DFT results

* wurtzite AlN [P63mc], Ge on Al's site next to Y on Al's site, charge +1: DFT (r2SCAN) (remark: such values missed their lab check, which had only other elements) aluminum 2p initial-state core-level shift (CLS) in binding energy with respect to the pristine crystal, for the one atom with the lower value among 2 inequivalent types 3.5 Å from the center of the defect 0.35 eV, initial-state chemical shift of the aluminum 2p binding energy, referenced to the perfect lattice, for the atom with the higher value of 2 distinct kinds lying 3.5 Å from the centre of the defect 0.59 eV, aluminum 2p initial-state chemical shift in binding energy, referenced to the perfect lattice and averaged over the 3 atoms in the lower-valued of 2 distinct sets lying 4.1 Å from the centre of the defect 0.54 eV, initial-state chemical shift of the aluminum 2p binding energy, referenced to the perfect lattice, for the atom with the higher value of 2 distinct kinds lying 4.1 Å from the centre of the defect 0.59 eV, Al 2p E_B(defective) − E_B(pristine) in the initial-state picture for an atom 4.2 Å from the defect centre 0.29 eV, Al 2p E_B(defective) − E_B(pristine) in the initial-state picture for an atom 4.7 Å from the defect centre 0.32 eV